First-principles data

PBEsol with a finer k-mesh on r2SCAN+rVV10 geometries gives the TiN/AlN/TiN stack in short circuit ((0001)-oriented wurtzite film, Ti-terminated (111) electrodes) (8 cation planes thick, rock-salt TiN strained to fit the film, abrupt single-domain model, with 1 N added for each outermost cation at its top interface, polarized toward the top interface) (remark: not checked against measurements; includes any change in the interface's reconstruction) a formation energy with respect to the stoichiometric interface and N₂ at 0 K, without corrections of -2.56 eV per N added.

PBEsol with a finer k-mesh on r2SCAN+rVV10 geometries gives a ferroelectric Pca2_1 HfO₂(111) film sandwiched between Ru(0001) electrodes under short-circuit conditions (6 cation planes thick, hcp Ru strained to fit the film, abrupt single-domain model, polarization counted from cubic fluorite, with 1/2 N added for each outermost cation at its top interface, polarized away from the top interface) (remark: not checked against measurements; includes any change in the interface's reconstruction) a formation energy with respect to the stoichiometric interface and N₂ at 0 K, without corrections of -0.55 eV per N added.

spin-polarized r2SCAN+rVV10 on geometries relaxed without spin predicts that a short-circuited TiN(111)/ZrO₂(001)/TiN(111) capacitor with a polar Pca2_1 film and Ti-terminated electrodes (8 cation planes thick, rock-salt TiN strained to fit the film, abrupt single-domain model, polarization counted from cubic fluorite, with 1/2 N added for each outermost cation at its top interface, polarized away from the top interface) (remark: not checked against measurements; includes any change in the interface's reconstruction) has a formation energy with respect to the stoichiometric interface and N₂ at 0 K, without corrections of -3.76 eV per N added.

PBEsol on r2SCAN+rVV10 geometries predicts that a slab of hexagonal wurtzite Al₀.₆₇Sc₀.₃₃N(0001) in contact on both sides with the (0001) surface of short-circuited ruthenium electrodes (8 cation planes thick, ordered alloy with zigzag chains of the rarer cation, hcp Ru strained to fit the film, abrupt single-domain model, with 2/3 N added for each outermost cation at its top interface, polarized toward the top interface) (remark: not checked against measurements; includes any change in the interface's reconstruction) has a formation energy with respect to the stoichiometric interface and N₂ at 0 K, without corrections of -1.14 eV per N added.